Calculated properties

[revPBE] ordered NbAs0.5P0.5 (010) in Imm2, 3.4 Å slab (remark: doubtful: it includes the strain energy of another functional's geometry): specific surface energy = 1.63 J m⁻²
[MACE-MPA-0 (machine-learned potential)] Nb2Cr2CN (010) in P2_1/m, 7.6 Å slab: specific surface energy = 2.61 J m⁻²
[Stillinger-Weber (force field)] CdHgZnS3 in Cm, (010) surface, 8.1 Å film: specific surface energy = 0.90 J m⁻²
[DFT-PBE] FeVSi2 (100) in P2_1, 4.6 Å slab (remark: doubtful: it includes the strain energy of another functional's geometry): specific surface energy = 1.94 J m⁻²
[MACE-MPA-0 (machine-learned potential)] Ag2CuSn (100) in P2_1/m, 14.6 Å slab: specific surface energy = 0.59 J m⁻²
[DFT (LDA)] trigonal Ti2C (11-20) in R-3m, 6.2 Å slab: specific surface energy = 3.49 J m⁻²
[DFT-PBEsol] TaVN2 (11-20) in P-6m2, 4.3 Å slab (remark: doubtful: it includes the strain energy of another functional's geometry): specific surface energy = 3.47 J m⁻²
[DFT-PBEsol] Ag2LiCl2Br (11-20) in P3m1, 5.8 Å slab: specific surface energy = 0.11 J m⁻²
[DFT-PBE] BeZnSe2 (110) in I-42d, 3.9 Å slab: specific surface energy = 0.28 J m⁻²
[PET-OMat-S (machine-learned potential)] CdSnMoO6 (11-20) in P312, 8.0 Å slab: specific surface energy = 0.90 J m⁻²
[MACE-MPA-0 (machine-learned potential)] CoNi2Si6 (100) in Immm, 3.8 Å slab: specific surface energy = 1.40 J m⁻²
[MACE-MPA-0 (machine-learned potential)] La2PtAlSi2 in Imm2, (100) surface, 6.4 Å film: specific surface energy = 1.18 J m⁻²
[PET-MAD-S 1.6 (machine-learned potential)] β-LiAl (110) in Fd-3m, 4.5 Å slab: specific surface energy = 0.71 J m⁻²
[DFT-r2SCAN] cubic BAs (110), 15.2 Å slab: specific surface energy = 1.59 J m⁻²
[WC] Si2CGe in Pmn21, (100) surface, 6.9 Å film (remark: doubtful: it includes the strain energy of another functional's geometry): specific surface energy = 1.30 J m⁻²
[revPBE+D3] HgCd2SeTe2 in I-4m2, (100) surface, 4.6 Å film (remark: doubtful: it includes the strain energy of another functional's geometry): specific surface energy = 0.28 J m⁻²
[PBE+D3(BJ)] PbSiC2 (11-20) in P3m1, 8.5 Å slab (remark: doubtful: it includes the strain energy of another functional's geometry): specific surface energy = 1.18 J m⁻²
[DFT-PBE] TaMoO4 (001) in P2_1/c, 7.4 Å slab: specific surface energy = 1.15 J m⁻²
[DFT-PBEsol] rhombohedral Al4C3 (11-20), 8.3 Å slab: specific surface energy = 1.99 J m⁻²
[PET-OMat-S (machine-learned potential)] NiAg in P-6m2, (11-20) surface, 8.1 Å film: specific surface energy = 1.05 J m⁻²
[rev-vdW-DF2] chalcopyrite AgGaS2 (110), 8.0 Å slab (remark: doubtful: it includes the strain energy of another functional's geometry): specific surface energy = 0.52 J m⁻²
[MACE-MPA-0 (machine-learned potential)] Rh2O3 (0001) in R-3c, 14.0 Å slab: specific surface energy = 0.80 J m⁻²
[SevenNet-l3i5 (machine-learned potential)] Sc2CO (10-10) in R-3m, 4.6 Å slab: specific surface energy = 2.04 J m⁻²
[PET-OMat-S (machine-learned potential)] rocksalt LuSe (110) in Fm-3m, 3.9 Å slab: specific surface energy = 0.74 J m⁻²
[optB88-vdW] Zn5S2Se2Te (100) in Imm2, 8.0 Å slab (remark: doubtful: it includes the strain energy of another functional's geometry): specific surface energy = 0.46 J m⁻²
[PBEsol+D3(BJ)] GeSiO4 in Cmmm, (010) surface, 15.3 Å film (remark: doubtful: it includes the strain energy of another functional's geometry): specific surface energy = 1.64 J m⁻²
[EAM (force field)] Al2Cu (001) in P2/m, 6.5 Å slab: specific surface energy = 1.26 J m⁻²
[DFT-PBEsol] ZrGeO4 (100) in I-4m2, 3.8 Å slab: specific surface energy = 0.80 J m⁻²
[PW91] ordered GaP0.5As0.5 (110) in Pmc2_1, 6.9 Å slab (remark: doubtful: it includes the strain energy of another functional's geometry): specific surface energy = 0.54 J m⁻²
[PET-OMAD-S (machine-learned potential)] hcp Ru (10-10), 4.6 Å slab: specific surface energy = 3.09 J m⁻²
[DFT (LDA)] Sc2InN3 (110) in I4/mmm, 4.5 Å slab: specific surface energy = 1.25 J m⁻²
[DFT (LDA)] CaBe2Ge2 in P4/nmm, (100) surface, 10.1 Å film (remark: doubtful: it includes the strain energy of another functional's geometry): specific surface energy = 1.18 J m⁻²